MnFePt6 (P4/mmm, No. 123) | SevenNet-l3i5 (machine-learned potential) | Voigt–Reuss–Hill shear modulus 89.92 GPa | VRH Young's modulus 236.2 GPa | elastic modulus C11 387.2 GPa | elastic modulus C12 97.07 GPa | elastic modulus C13 161.4 GPa | elastic modulus C33 288.8 GPa
ScNiBi (F-43m), on the lattice of ScNiSb | PBEsol | Voigt–Reuss–Hill shear modulus 70.65 GPa | VRH Young's modulus 180.3 GPa | elastic modulus C11 240.2 GPa | elastic modulus C12 81.22 GPa | elastic modulus C44 65.30 GPa
Bi4Sb (I4/mmm) | PET-OMAD-S (machine-learned potential) | Voigt–Reuss–Hill shear modulus 10.71 GPa | VRH Young's modulus 30.30 GPa | elastic modulus C11 65.14 GPa | elastic modulus C12 57.46 GPa | elastic modulus C13 56.06 GPa | elastic modulus C33 64.59 GPa
Lu3ZrN4 (Pm-3m, No. 221) | PET-OMAD-S (machine-learned potential) | Voigt–Reuss–Hill shear modulus 162.4 GPa | VRH Young's modulus 389.4 GPa | elastic modulus C11 435.3 GPa | elastic modulus C12 105.9 GPa | elastic modulus C44 160.8 GPa | Poisson's ratio (Voigt–Reuss–Hill average) 0.199
SrCaO2 (P4/mmm) | PBEsol | Voigt–Reuss–Hill shear modulus 67.34 GPa | VRH Young's modulus 165.8 GPa | elastic modulus C11 189.8 GPa | elastic modulus C12 64.79 GPa | elastic modulus C13 53.16 GPa
ordered Cd0.75Zn0.25Se (P-43m, No. 215) | SevenNet-0 (machine-learned potential) | Voigt–Reuss–Hill shear modulus 13.49 GPa | VRH Young's modulus 36.89 GPa | elastic modulus C11 57.23 GPa | elastic modulus C12 40.78 GPa | elastic modulus C44 18.81 GPa | Poisson's ratio (Voigt–Reuss–Hill average) 0.367
Li2Mg3As2S (P4/mmm, No. 123) | PET-OMAD-S (machine-learned potential) | Voigt–Reuss–Hill shear modulus 25.77 GPa | VRH Young's modulus 66.74 GPa | elastic modulus C11 85.19 GPa | elastic modulus C12 51.79 GPa | elastic modulus C13 28.99 GPa | elastic modulus C33 98.45 GPa
Hf3GeO8 (R-3) | PET-OMAD-S+D3(BJ) (machine-learned potential) (remark: doubtful) | Voigt–Reuss–Hill shear modulus 114.1 GPa | VRH Young's modulus 297.4 GPa | elastic modulus C11 442.5 GPa | elastic modulus C12 179.8 GPa | elastic modulus C13 145.6 GPa | elastic modulus C33 441.6 GPa
NbMoCo6 (P-6m2, No. 187) | SevenNet-0 (machine-learned potential) | Voigt–Reuss–Hill shear modulus 52.18 GPa | VRH Young's modulus 145.8 GPa | elastic modulus C11 316.9 GPa | elastic modulus C12 235.9 GPa | elastic modulus C13 176.1 GPa | elastic modulus C33 315.7 GPa
Na2TaNbP4 (C2/m) | PET-OMat-S (machine-learned potential) | Voigt–Reuss–Hill shear modulus 23.31 GPa | VRH Young's modulus 61.55 GPa
FeCoPdNi (Pmmm, No. 47) | PET-OMat-S (machine-learned potential) | Voigt–Reuss–Hill shear modulus 83.12 GPa | VRH Young's modulus 216.0 GPa | Poisson's ratio (Voigt–Reuss–Hill average) 0.299 | longitudinal sound velocity vl (polycrystalline) 5.544 km s⁻¹ | transverse acoustic velocity vT in polycrystalline form 2.966 km s⁻¹ | Debye temperature from elastic constants 427.3 K
Zn2HfSnO6 (R3) | MACE-MPA-0 (machine-learned potential) | Voigt–Reuss–Hill shear modulus 78.88 GPa | VRH Young's modulus 197.1 GPa | elastic modulus C11 277.2 GPa | elastic modulus C12 107.5 GPa | elastic modulus C13 70.36 GPa | elastic modulus C33 173.9 GPa
V2TaNbC4 (C2/m, No. 12) | PET-OMat-S (machine-learned potential) | Voigt–Reuss–Hill shear modulus 177.1 GPa | VRH Young's modulus 439.1 GPa | Poisson's ratio (Voigt–Reuss–Hill average) 0.240 | longitudinal sound velocity vl (polycrystalline) 7.753 km s⁻¹ | transverse acoustic velocity vT in polycrystalline form 4.536 km s⁻¹ | Debye temperature from elastic constants 690.0 K
MgLu (Pm-3m, No. 221), using the MgY cell parameters | CHGNet 0.3.0 (machine-learned potential) | Voigt–Reuss–Hill shear modulus 8.76 GPa | VRH Young's modulus 24.52 GPa | elastic modulus C11 43.63 GPa | elastic modulus C12 39.01 GPa | elastic modulus C44 19.50 GPa | Poisson's ratio (Voigt–Reuss–Hill average) 0.399
PbTa2O6 (R3, No. 146) | MACE-MPA-0 (machine-learned potential) | Voigt–Reuss–Hill shear modulus 54.87 GPa | VRH Young's modulus 134.2 GPa | Poisson's ratio (Voigt–Reuss–Hill average) 0.223 | longitudinal sound velocity vl (polycrystalline) 4.196 km s⁻¹ | transverse acoustic velocity vT in polycrystalline form 2.506 km s⁻¹ | Debye temperature from elastic constants 342.2 K
LiAuTe (Cmcm, No. 63) | PET-OMat-S (machine-learned potential) (remark: doubtful) | Voigt–Reuss–Hill shear modulus 11.53 GPa | VRH Young's modulus 31.57 GPa | Poisson's ratio (Voigt–Reuss–Hill average) 0.369 | longitudinal sound velocity vl (polycrystalline) 2.733 km s⁻¹ | transverse acoustic velocity vT in polycrystalline form 1.245 km s⁻¹ | Debye temperature from elastic constants 143.5 K
Fe2IrPd (P4/mmm) | MACE-MPA-0 (machine-learned potential) (remark: not the ground state) | Voigt–Reuss–Hill shear modulus 82.65 GPa | VRH Young's modulus 212.8 GPa | elastic modulus C11 306.9 GPa | elastic modulus C12 51.10 GPa | elastic modulus C13 137.1 GPa | elastic modulus C33 240.4 GPa
Ge2ZrSnO6 (R3m, No. 160) | MACE-MPA-0+D3(BJ) (machine-learned potential) | Voigt–Reuss–Hill shear modulus 39.67 GPa | VRH Young's modulus 106.0 GPa | elastic modulus C11 211.7 GPa | elastic modulus C12 114.0 GPa | elastic modulus C13 65.26 GPa | elastic modulus C33 121.3 GPa
FeCoNi6 (P4/mmm, No. 123) | MACE-MPA-0 (machine-learned potential) | Voigt–Reuss–Hill shear modulus 105.7 GPa | VRH Young's modulus 272.4 GPa | elastic modulus C11 307.1 GPa | elastic modulus C12 166.9 GPa | elastic modulus C13 168.0 GPa | elastic modulus C33 314.6 GPa
Ga5AlP5Sb (P3m1, No. 156), using the Ga5AlAs5Sb cell parameters | PET-OMat-S (machine-learned potential) | Voigt–Reuss–Hill shear modulus 36.41 GPa | VRH Young's modulus 83.80 GPa | elastic modulus C11 88.71 GPa | elastic modulus C12 18.26 GPa | elastic modulus C13 10.80 GPa | elastic modulus C33 103.0 GPa
ordered CdSe0.5Te0.5 (R3m, No. 160), using the Hg2SeTe cell parameters | PET-OMat-S (machine-learned potential) | Voigt–Reuss–Hill shear modulus 13.91 GPa | VRH Young's modulus 36.69 GPa | elastic modulus C11 55.97 GPa | elastic modulus C12 23.97 GPa | elastic modulus C13 20.78 GPa | elastic modulus C33 61.01 GPa
ordered CdSe0.2Te0.8 (I4/mmm, No. 139) | MACE-MPA-0 (machine-learned potential) | Voigt–Reuss–Hill shear modulus 18.54 GPa | VRH Young's modulus 48.62 GPa | elastic modulus C11 69.68 GPa | elastic modulus C12 34.44 GPa | elastic modulus C13 29.62 GPa | elastic modulus C33 61.59 GPa
Hf2ZrTiSi4 (Pm, No. 6) | PET-MAD-S 1.6 (machine-learned potential) | Voigt–Reuss–Hill shear modulus 91.17 GPa | VRH Young's modulus 223.7 GPa
rock-salt GaN (Fm-3m, No. 225) | LDA | Voigt–Reuss–Hill shear modulus 163.0 GPa | VRH Young's modulus 399.8 GPa | elastic modulus C11 379.9 GPa | elastic modulus C12 175.4 GPa | elastic modulus C44 222.8 GPa [experiment: GaN (P63mc): Young's modulus = 295 GPa (nanoindentation); GaN (wurtzite, P63mc): shear modulus = 121 GPa (single crystal, indentation)]